Computed values

MACE-MPA-0 (machine-learned potential) gives BeHg3S2Te2 (space group R3m, No. 160) (in the unit cell of BeCd3S2Te2) a bulk modulus B of 49 GPa.
GGA-PBEsol gives O2Se2Sr2Zr (space group I4/mmm, No. 139) a bulk modulus B of 79 GPa.
GGA-PBEsol predicts that NbRh2Zr2 (space group Immm, No. 71) has a bulk modulus B of 173 GPa.
MACE-MPA-0 (machine-learned potential) gives Au4Cu4Ge (space group I4/mmm, No. 139) a bulk modulus B of 118 GPa.
GGA-PBEsol gives CuPbSr (space group P6_3/mmc, No. 194) (in the unit cell of SrCuGe) a bulk modulus B of 102 GPa.
PET-OMat-S (machine-learned potential) gives GaS4V2 (space group I4_1/amd, No. 141) a bulk modulus B of 89 GPa.
MACE-MPA-0 (machine-learned potential) gives Ag3AsO3 (space group R3c, No. 161) a bulk modulus B of 51 GPa.
GGA-PBEsol predicts that B27-titanium monoboride has a bulk modulus B of 219 GPa.
HSE06 hybrid DFT gives Ru2Te (space group P6_3/mmc, No. 194) a bulk modulus B of 199 GPa.
EAM (force field) predicts that Pt7Pd2 (space group P-62m) has a bulk modulus B of 233 GPa.
MACE-MPA-0 (machine-learned potential) gives MoRh2 (space group I4/mmm) a bulk modulus B of 247 GPa.
DFT-LDA gives BaYSe2Cl (space group P4/mmm) a bulk modulus B of 54 GPa.
PET-OMat-S (machine-learned potential) predicts that Pt3Pd4 (space group R3) (on the lattice of Pt3Ni4) has a bulk modulus B of 447 GPa.
PET-MAD-S 1.6 (machine-learned potential) gives F6SrW (space group C2/m, No. 12) (remark: doubtful: it relaxed to a cell whose proportions differ from the given one's by over 8%) a bulk modulus B of 57 GPa.
SevenNet-0 (machine-learned potential) predicts that Pd2Si (space group I4/mmm, No. 139) (remark: doubtful: it relaxed to a cell whose proportions differ from the given one's by over 8%) has a bulk modulus B of 160 GPa.
SOGGA gives IrZr3 (space group Pm-3n, No. 223) (in the unit cell of Nb3Ir) a bulk modulus B of 261 GPa.